Simulation summary

* clean Rh(111) surface, surface Rh atom (bonded to 9 Rh, and to O of the adsorbate; level with the adsorbate-free surface's top heavy atom; one of 3 alike) beside intact adsorbed OH, adsorbate coverage of 1.01 per nm²: r2SCAN+rVV10 shortest bond length Rh-Rh 2.61 Å, longest bond length Rh-Rh 2.76 Å, bond length Rh-O (to the adsorbate) 2.14 Å